According to r2SCAN+rVV10, monoclinic Ba9La2S12 (C2/m) has a distance to the next valence band of 0.00 eV.

At the r2SCAN level, monoclinic Ba8IrPdAu2 (P2/m) shows a states at the Fermi level of 0.48 per eV per atom.

According to r2SCAN, tetragonal Nb3Mn3N (I41md) has a theoretical band gap of 0.0 eV.

According to r2SCAN shifted to the HSE06 gap, monoclinic Eu2(CN2)Cl2 (C2/m) has an onset of direct absorption at 1 per μm of 3.28 eV, a theoretical onset above band gap of 0.14 eV, an onset of direct absorption at 10 per μm of 3.37 eV, a direct absorption at 589 nm of 0.00 per μm and an efficiency of an ideal solar cell 0.5 μm thick by direct absorption of 2.3 %.

At the r2SCAN level, tetragonal Ti2Pt9Ga (P4/mmm) shows an interband ε2 (3 eV) of 27 and an interband ε2 (5 eV) of 7.1.

At the r2SCAN level, monoclinic YbIn2O(BO3)2 (C2) shows a volume of 15 Å³/atom.

At the r2SCAN+U level, monoclinic Cu3O2(SO4) (P21) shows a largest spin moment within a sphere of 0.64 μB and a best other order less best altermagnet of -1.2 meV per magnetic atom.

According to r2SCAN, cubic columbium (Fd-3m) has a shear modulus of 47.8 GPa, a Young's modulus of 131 GPa, a Poisson ratio of 0.38, a density of 8.22 g/cm³, a hydrostatic bulk modulus of 176 GPa and a universal anisotropy index of 0.07. Experiment gives Nb (Im-3m) a shear modulus of 38 GPa (annealed), a Young's modulus of 104 GPa (298 K, dynamic impact), a density of 8.57 g/cm³ (at STP) and a bulk modulus of 170.2 GPa (298 K, isothermal). Experiment gives Nb (bcc, Im-3m) a Poisson's ratio of 0.399.